We ran r²SCAN on Ti4C3N(11-20) (space group R-3m, rhombohedral) (film thickness 4.6 Å) (remark: doubtful: it includes the strain energy of another functional's geometry) and found that its surface energy is 3.8 J/m2.